With HSEsol, we obtain for Li2AgVS3Se (Cm, monoclinic) a median of the energy distribution of optical transitions of 5.816 eV.

With DFT-HSE06, we obtain for BaAg2O2 (I4_1/amd, tetragonal) a median of the energy distribution of optical transitions of 6.665 eV.

Calculations on CsRb2Au3Sb2 (C2/m, monoclinic) with DFT-HSE06 yield a median of the energy distribution of optical transitions of 3.391 eV.

Calculations on RhPS (P213) with mBJ yield a median of the energy distribution of optical transitions of 3.980 eV.